First-principles data

Crystal	Case	Theory	Remark	Result
V_O with 2 added H near the a-HfO2/a-SiO2 interface	in the amorphous HfO2, 0.3 Å away from interface 1	HSE06	one site in one model; the passivant doesn't stay bonded at the defect; a nearby site is lower; a lower state of another sort isn't counted; an unsure charge correction; this method missed its lab check	thermodynamic charge-state transition energy (+4/+2) measured from the valence band top of amorphous HfO2 2.33 eV
an O vacancy near the interface of amorphous HfO2 on amorphous Al2O3	1.7 Å into the amorphous HfO2 from interface 2, at a site bonded to 1 Al + 2 Hf	HISS	one site in one model; a metastable level in HSE06; the glass itself may hold the carrier; includes a wider rearrangement of the stack; the carrier is trapped on other atoms nearby; not converged with the cell's size; the same calculation in HSE06 missed its lab check	thermodynamic charge-state transition energy (+1/-1) measured from the valence band top of amorphous HfO2 5.54 eV